* amorphous InGaZnO4, O atom (neighbours Zn at 1.97 Å (which has 5 O), In at 2.17 Å (4 O), In at 2.17 Å (5 O), In at 2.21 Å (5 O); 3.07 Å from the defect) at an O vacancy (charge +1; the missing O was bonded to 2 In, 1 Ga and 1 Zn; nearest metals In at 2.1 Å, In at 2.2 Å, Ga at 2.4 Å, Zn at 2.5 Å and In at 3.2 Å): LAK on r2SCAN geometries (remark: a learned potential made the glass; this form is never the stable one in HSE06) net s spin on the atom (in its PAW sphere) 0.009 electrons, net p spin on the atom (in its PAW sphere) 0.075 electrons
* amorphous In-Ga-Zn oxide (In:Ga:Zn = 1:1:2), O atom (neighbours Ga at 1.83 Å (which has 3 O), Ga at 1.84 Å (4 O), Zn at 2.05 Å (4 O); 3.64 Å from the defect) at an O vacancy (charge +1; the missing O was bonded to 1 In, 1 Ga and 2 Zn; nearest metals Zn at 2.2 Å, Ga at 2.3 Å, In at 2.5 Å, Zn at 2.7 Å and Zn at 2.9 Å): HSE06 on r2SCAN geometries (remark: a learned potential made the glass; this form is never the stable one in HSE06) net s spin on the atom (in its PAW sphere) 0.008 electrons, net p spin on the atom (in its PAW sphere) 0.082 electrons
* amorphous In-Ga-Zn oxide (In:Ga:Zn = 3:1:2), In atom (neighbours O at 2.04, 2.13, 2.16, 2.26, 2.33 and 2.37 Å; nearest metal Zn at 3.03 Å; 3.87 Å from the defect) at interstitial H (charge 0; as H on metal; nearest metals Zn at 1.7 Å, Zn at 1.8 Å, Zn at 3.0 Å, In at 3.6 Å and In at 3.7 Å): LAK on r2SCAN geometries (remark: a learned potential made the glass; the structure isn't a minimum in HSE06; this form is never the stable one in HSE06) net s spin on the atom (in its PAW sphere) -0.003 electrons, net p spin on the atom (in its PAW sphere) -0.002 electrons, net d spin on the atom (in its PAW sphere) 0.000 electrons
* amorphous Ga-Zn-O with Ga:Zn = 1:2, O atom (neighbours Zn at 1.94 Å (which has 4 O), Zn at 1.99 Å (4 O), Zn at 2.02 Å (4 O), Zn at 2.06 Å (5 O); 2.35 Å from the defect) at interstitial H (charge 0; as H on metal; nearest metals Zn at 1.7 Å, Zn at 1.8 Å, Zn at 1.9 Å, Zn at 2.8 Å and Zn at 3.5 Å): HSE06 on r2SCAN geometries (remark: a learned potential made the glass; the structure isn't a minimum in HSE06; this form is never the stable one in HSE06) net s spin on the atom (in its PAW sphere) 0.007 electrons, net p spin on the atom (in its PAW sphere) 0.135 electrons
* non-crystalline In–Ga–Zn oxide with [In]:[Ga]:[Zn] = 4:2:3, H atom (neighbours Ga at 1.59 Å (which has 3 O); nearest O at 2.50 and 2.60 Å) at an O vacancy holding one H (charge 0; as H on metal; the missing O was bonded to 1 In, 1 Ga and 2 Zn; nearest metals In at 1.7 Å, In at 2.2 Å, In at 2.3 Å, Zn at 2.9 Å and Ga at 3.4 Å): HSE06 on r2SCAN geometries (remark: a learned potential made the glass; this form is never the stable one in HSE06) net s spin on the atom (in its PAW sphere) 0.002 electrons
* non-crystalline In–Ga–Zn oxide with [In]:[Ga]:[Zn] = 4:1:1, In atom (neighbours O at 2.06, 2.11, 2.16, 2.16 and 2.32 Å; nearest metal In at 3.08 Å; 2.2 Å from the defect) at an O vacancy (charge +1; the missing O was bonded to 3 In and 1 Zn; nearest metals In at 2.2 Å, In at 2.3 Å, Zn at 2.6 Å, In at 2.6 Å and Ga at 3.3 Å): LAK on r2SCAN geometries (remark: a learned potential made the glass; it may ionize in a larger cell; this form is never the stable one in HSE06) net s spin on the atom (in its PAW sphere) 0.023 electrons, net p spin on the atom (in its PAW sphere) 0.019 electrons, net d spin on the atom (in its PAW sphere) 0.006 electrons
* amorphous Ga-Zn-O with Ga:Zn = 2:1, O atom (neighbours Ga at 1.88 Å (which has 4 O), Ga at 1.91 Å (4 O), Ga at 1.93 Å (3 O); 2.57 Å from the defect) at an O vacancy (charge +1; the missing O was bonded to 2 Ga and 1 Zn; nearest metals Zn at 1.9 Å, Ga at 1.9 Å, Ga at 2.5 Å, Ga at 3.1 Å and Ga at 3.2 Å): LAK on r2SCAN geometries (remark: a learned potential made the glass; this form is never the stable one in HSE06) net s spin on the atom (in its PAW sphere) 0.013 electrons, net p spin on the atom (in its PAW sphere) 0.069 electrons
* amorphous Ga-Zn-O with Ga:Zn = 1:1, Ga atom (neighbours O at 1.83, 1.87, 1.89 and 1.91 Å; nearest metal Ga at 3.08 Å; 4.4 Å from the defect) at an O vacancy holding one H (charge 0; as H on metal; the missing O was bonded to 1 Ga and 3 Zn; nearest metals Zn at 1.7 Å, Zn at 2.0 Å, Ga at 2.2 Å, Zn at 2.7 Å and Ga at 3.3 Å): DFT-r2SCAN (remark: a learned potential made the glass; this form is never the stable one in HSE06) net s spin on the atom (in its PAW sphere) 0.002 electrons, net p spin on the atom (in its PAW sphere) 0.001 electrons, net d spin on the atom (in its PAW sphere) 0.000 electrons
* non-crystalline In–Ga–Zn oxide with [In]:[Ga]:[Zn] = 1:3:2, Ga atom (neighbours O at 1.85, 1.89 and 1.92 Å; nearest metal Ga at 2.85 Å; 1.82 Å from the defect) with the most spin in its sphere at an O vacancy holding one H (charge 0; as H on metal; the missing O was bonded to 2 Ga and 1 Zn; nearest metals Ga at 1.7 Å, Ga at 1.8 Å, Zn at 2.0 Å, Ga at 3.5 Å and Zn at 3.6 Å): HSE06 on r2SCAN geometries (remark: a learned potential made the glass; this form is never the stable one in HSE06) net s spin on the atom (in its PAW sphere) 0.153 electrons, net p spin on the atom (in its PAW sphere) 0.135 electrons, net d spin on the atom (in its PAW sphere) 0.003 electrons
* non-crystalline In–Ga–Zn oxide with [In]:[Ga]:[Zn] = 3:1:1, In atom (neighbours O at 2.09, 2.10, 2.16, 2.17 and 2.17 Å; nearest metal In at 3.22 Å; 2.23 Å from the defect) at an O vacancy (charge +1; the missing O was bonded to 2 In and 1 Ga; nearest metals Ga at 1.9 Å, In at 2.2 Å, In at 2.6 Å, In at 3.5 Å and In at 3.7 Å): DFT-r2SCAN (remark: a learned potential made the glass; it may ionize in a larger cell; this form is never the stable one in HSE06) net s spin on the atom (in its PAW sphere) 0.007 electrons, net p spin on the atom (in its PAW sphere) 0.004 electrons, net d spin on the atom (in its PAW sphere) 0.003 electrons
* amorphous In-Zn oxide (In:Zn = 1:2), H atom (neighbours Zn at 1.66 Å (which has 4 O), Zn at 1.78 Å (3 O); nearest O at 2.28 and 2.42 Å) at interstitial H (charge 0; as H on metal; nearest metals Zn at 1.7 Å, Zn at 1.8 Å, In at 2.8 Å, Zn at 2.9 Å and Zn at 3.3 Å): LAK on r2SCAN geometries (remark: a learned potential made the glass; the structure isn't a minimum in HSE06; this form is never the stable one in HSE06) net s spin on the atom (in its PAW sphere) 0.131 electrons
* amorphous In-Ga-O with In:Ga = 1:2, In atom (neighbours O at 2.15, 2.15, 2.16, 2.20, 2.21 and 2.63 Å; nearest metal Ga at 3.13 Å; 4.08 Å from the defect) at an O vacancy holding one H (charge 0; as H on metal; the missing O was bonded to 2 In and 1 Ga; nearest metals Ga at 1.6 Å, In at 2.2 Å, In at 2.7 Å, Ga at 3.1 Å and Ga at 3.4 Å): DFT-r2SCAN (remark: a learned potential made the glass; this form is never the stable one in HSE06) net s spin on the atom (in its PAW sphere) 0.004 electrons, net p spin on the atom (in its PAW sphere) 0.000 electrons, net d spin on the atom (in its PAW sphere) 0.001 electrons